{"compound": "ordered Ga0.5Al1.5PBi", "space_group": "#160", "system": "biaxial ε_∥ = -0.75%, (0001) plane", "method": "r2SCAN", "lattice strain Δd/d_0 of the (0001) planes [%]": 0.330}
{"compound": "SrNaTeI", "space_group": "#160", "system": "keeping the NaCaTeI lattice", "method": "HSE06", "theoretical minimum direct energy gap [eV]": 3.466}
{"compound": "NaCdSb (sodium cadmium antimonide)", "space_group": "#194", "method": "PBEsol", "K_0 [GPa]": 25}
{"compound": "CaLuS2 (calcium lutetium sulfide)", "space_group": "#123", "method": "TM", "formation energy from the elements [eV atom⁻¹]": -2.08}
{"compound": "Ba2ZnAl7 intermetallic", "space_group": "#115", "method": "LDA", "remark": "doubtful", "electronic density of states near the Fermi level (within about 0.2 eV) [states/eV per atom]": 0.311}
{"compound": "Zn2ScSbSO5", "space_group": "#1", "method": "r2SCAN", "remark": "without LO-TO splitting", "top zone-centre optical mode [cm⁻¹]": 666}
{"compound": "AlNiF6 (aluminum nickel fluoride)", "space_group": "#148", "system": "keeping the CrNiF6 lattice", "method": "PBEsol", "lowest zone-center optical phonon frequency (negative if imaginary) [cm⁻¹]": 119.9}
{"compound": "Hf2MoAg intermetallic", "space_group": "#123", "method": "HSE06", "formation energy from the elements [eV atom⁻¹]": -0.08}
{"compound": "MoHfS3Te", "space_group": "#156", "method": "rVV10", "remark": "doubtful: the cells may be in different spin or electronic states, so their differences needn't come from the stated change; without LO-TO splitting", "top zone-centre optical mode [cm⁻¹]": 406}
{"compound": "PdCl4", "space_group": "I41md", "method": "HSE06", "remark": "doubtful", "theoretical band gap [eV]": 1.02}
{"compound": "ReB2 (rhenium boride)", "space_group": "#166", "system": "+1.6% (10-10) biaxial strain, out-of-plane dimension fixed", "method": "LDA", "electronic density of states near the Fermi level (within about 0.2 eV) [states/eV per atom]": 0.300}
{"compound": "ScZrTi2P2", "space_group": "I4mm", "method": "HSE06", "electronic density of states near the Fermi level (within about 0.2 eV) [states/eV per atom]": 0.478}
{"compound": "ordered In0.5GaAl0.5O3", "space_group": "#148", "system": "+1.5% (0001) biaxial strain, out-of-plane dimension fixed", "method": "r2SCAN", "mean NN distance [Å]": 1.950, "minimum first-shell coordination distance d_min of In [Å]": 2.187, "largest In–ligand distance in the first coordination shell [Å]": 2.187}
{"compound": "Y3Bi5O4 (yttrium bismuth oxide)", "space_group": "#5", "system": "keeping the Y3Sc5O4 lattice", "method": "r2SCAN", "electronic density of states near the Fermi level (within about 0.4 eV) [states/eV per atom]": 0.219}
{"compound": "NaBiTe2 (sodium bismuth telluride)", "space_group": "#166", "method": "PBEsol", "remark": "doubtful: it relaxed to a cell whose proportions differ from the given one's by over 8%", "static k value": 38.8}
{"compound": "CuPd2In3 intermetallic", "space_group": "#164", "method": "LDA", "volume [Å3/atom]": 16.4}